Computed values

Crystal  Space group  Method  Valence-band separation Ev1 − Ev2 [eV]
monoclinic PaLi5O5  No. 12  r2SCAN  0.09
trigonal Nb2CaO6  No. 162  r2SCAN  0.00
trigonal Ca2Br3Cl  No. 164  r2SCAN+rVV10  0.27
orthorhombic CuLuPbSe3  No. 63  r2SCAN  0.05
monoclinic ZrK2Cl4F2  No. 12  r2SCAN+rVV10  0.23
rhombohedral CsRbB2H8  No. 166  r2SCAN  0.00
monoclinic Cd4GeS6  No. 9  r2SCAN  0.00
triclinic C12H18BBrN3P  No. 2  r2SCAN+rVV10  0.32